Computed values

mercury cadmium zinc sulfide Hg3Cd3Zn2S8 (space group R3m, no. 160) by r²SCAN+rVV10 → bulk modulus 67 GPa
211 MAX phase AlHf2C by PBEsol → bulk modulus 144 GPa
Nb5TcGe4 (space group P4/m) by r2SCAN → bulk modulus 189 GPa
copper nickel oxide CuNi6O8 (space group Fm-3m, no. 225) by r2SCAN → bulk modulus 190 GPa
TlSbO2 (space group I-4) by r2SCAN → bulk modulus 18 GPa
La4SbO3SeF (space group P2, no. 3) by r2SCAN → bulk modulus 77 GPa
Ca-Au-Bi compound Ca2AuBi (space group Fm-3m, no. 225) by r²SCAN+rVV10 → bulk modulus 48 GPa
TaAl3Ga2SrO11 (space group P63mc, no. 186) by r2SCAN → bulk modulus 164 GPa